DFT results

Crystal & Symmetry & System & Functional & Remark & Result & experiment \\
\hline
Ba₂ZrTiO₆ & P4/mmm & - & PBE & - & a 4.143 Å; cell length c 8.214 Å; calculated density 6.005 g/cm3; mean nearest-neighbour distance 2.193 Å & - \\
LaCo10Ga3 & Fmm2 & - & PBE & - & highest spin magnetic moment among all atomic sites 1.620 μB & - \\
Zr₂Co₂PSb & R3m & - & PBE & doubtful & hole effective mass m_h* harmonically averaged over directions 0.907 mₑ & - \\
LuFeCrO₄ & R3m & - & PET-OMat-S (machine-learned potential) & - & atomic volume 12.6 Å^3/atom & - \\
B2 PdAl & Pm-3m & - & PET-OMAD-S (machine-learned potential) & without LO-TO splitting & highest Γ-point phonon frequency 236 cm⁻¹ & - \\
Ag₃Zn & R3̄m & - & LDA & - & calculated density 10.44 g/cm3; mean nearest-neighbour distance 2.722 Å; a 2.827 Å; cell length c 26.81 Å; mean Ag-site bond distance (CN = 12) 2.811 Å & - \\
ScTiC2 & R-3m & +2% uniaxial strain along [0001] & PBEsol & - & atomic volume 11.1 Å^3/atom & - \\
Ni (nickel) & Fm3̄m & - & LDA & - & D(E) averaged from about 0.2 eV below to about 0.2 eV above E_F 1.625 states/eV per atom; average electron speed at the Fermi level 2.909 10⁵ m/s; DOS spin polarization near E_F -79.30 %; highest spin magnetic moment among all atomic sites 0.639 μB; Voigt–Reuss–Hill shear modulus 108.1 GPa; Young's modulus E in the Hill approximation 283.7 GPa & ordered moment = 0.6 μB (fcc, for Ni, 0 K, neutron diffraction), shear modulus = 76 GPa (typical value), Young's modulus = 200 GPa (annealed) \\
Na₂O (disodium oxide) & Fm3̄m & +4.5% [001]/[110] shear strain & PBEsol & - & strain energy per atom 2.294 meV atom⁻¹; shearing stress 1.162 GPa & - \\
Ag5CuSn2 & Pm & - & PET-OMat-S (machine-learned potential) & - & atomic volume 18.7 Å^3/atom & - \\
4H-zinc(II) sulfide & P6₃mc & under biaxial strain of -4.5% in the (0001) plane, other dimensions fixed & PBE & - & strain energy per atom 48.65 meV atom⁻¹; direction-averaged in-plane stress σ_ip (positive for tension) -9.147 GPa & - \\
ordered TiGa₀.₅Al₀.₅ & Pmmm & ε_biax = -1% in the (001) plane & PBE & - & atomic volume 15.8 Å^3/atom & - \\
CuGaAl & Fmmm & - & LDA & - & wavenumber of the lowest-lying optical phonon at the Brillouin zone centre (negative if imaginary) 93.05 cm⁻¹ & - \\
B20 MnSi & P213 & +1.6% uniaxial strain along [111], other dimensions held & LDA & - & computed electronic band gap 0.00 eV & unstrained MnSi (P213): band gap = 0 eV (a metal, no gap) \\
Nb₂CO & P3m1 & - & PBE & - & wavenumber of the lowest-lying optical phonon at the Brillouin zone centre (negative if imaginary) 127.2 cm⁻¹ & - \\
PdNi₇Ge₄Si₄ & Pm & - & r2SCAN & - & min. Si–1NN distance 2.245 Å; maximum first-shell bond length around silicon 2.834 Å & - \\
ordered AlP₀.₇₅As₀.₂₅ & P4̄m2 & - & GFN1-xTB (tight binding) & - & Voigt–Reuss–Hill shear modulus 35.17 GPa; Young's modulus E in the Hill approximation 90.32 GPa; C11 124.2 GPa; C12 31.04 GPa; C13 54.09 GPa; C33 100.3 GPa & - \\
ordered Hf₀.₅Ti₀.₅Si₂ & Amm2 & - & PBEsol & - & maximum first-shell bond length around titanium 2.770 Å & - \\
ordered W₀.₅Mo₀.₅Se₂ & - & atomically thin sheet, strained +3% along both in-plane axes & GFN1-xTB (tight binding) & - & hole effective mass m_h* harmonically averaged over directions 1.577 mₑ; strain energy per atom 18.38 meV atom⁻¹; mean normal membrane stress (tension positive) 2.919 N/m & - \\
GeSi₂O₆ & C2 & uniaxial strain ∥ [100]: +3% & rigid-ion Morse (force field) & without LO-TO splitting & highest Γ-point phonon frequency 1043 cm⁻¹ & - \\
MnPS₃ (manganese thiophosphate) & C2/m & under biaxial strain of +1% in the (001) plane, other dimensions fixed & rev-vdW-DF2 & - & mean nearest-neighbour distance 2.156 Å; min. S–1NN distance 2.049 Å; maximum first-shell bond length around sulfur 2.050 Å & - \\
Hf2TiNbN4 & Imma & Imma order with 62% unlike pairs & r2SCAN & - & atomic volume 10.9 Å^3/atom & - \\
WMo₆C₇ & P6̄m2 & at p = 2 GPa & revTPSS & - & computed electronic band gap 0.00 eV & - \\
1T-tantalum(IV) sulfide & - & - & r2SCAN+rVV10 & doubtful: it includes the strain energy of another functional's geometry & energy relative to the 2H phase 17.88 meV atom⁻¹ & - \\